DFT-r2SCAN gives In4La3Sr in No. 123 a nearest neighbours (La–In) of 3.44 Å and a nearest neighbours (Sr–In) of 3.45 Å.
r²SCAN+U gives FeAg3O4 in No. 121 a site moments (Fe) of 3.44 μB and a site moments (O) of -0.09 μB.
DFT-r2SCAN gives WV2Nb in No. 225 a wavelength (dip in reflectance) of 710 nm and a reflectance (dip in reflectance) of 52 %.
r²SCAN+U predicts that 2H-BaCoO3 in P63/mmc has an other spins edge below the valence band top of 0.29 eV and an other spins edge above the conduction band bottom of 0.27 eV.
DFT-r2SCAN gives ThBeAcN3 in No. 11 a distance to the next valence band of 0.00 eV.
r²SCAN+U predicts that In2FeBiO6 in No. 146 has a distance to the next valence band of its spin of 0.10 eV.
r²SCAN+SOC predicts that AlTaCo2 in No. 225 has an orbital moments (spins along a, Co) of 0.047 μB, an orbital moments (spins along a, Ta) of 0.006 μB and an orbital moments (spins along a, Al) of -0.003 μB.
DFT-r2SCAN predicts that Ni3Ti-type Pt3Hf has a nearest neighbours (Pt–Pt) of 2.78 Å and a nearest neighbours (Hf–Pt) of 2.83 Å.